formula	symmetry	system	theory	N(E) within ~0.2 eV of EF [states/eV per atom]
titanium boride (Ti3B2)	P4/mbm	in the unit cell of V3B2	DFT (r2SCAN)	0.908